Al4P2AsSb (Pm), Se_As, on 1 of 4 sublattice sites; PBE (remark: doubtful); substitutional energy 0.22 eV